Calculated properties

Crystal, Space group, System, Method, Remark, Mean distance from C to 3 O neighbours (for the defect's C) [Å]
alpha-quartz SiO2, -, "Hf-C pair (Hf_{Si}–C_{Si}), q = 0, point group C1", PBEsol at r²SCAN's lattice, the structure may be metastable in r2SCAN, 1.384
alpha-Al2O3, R-3c, "C on Al's site next to Y on Al's site, charge +1, C1 symmetry", HSE06 at r²SCAN's lattice, -, 1.288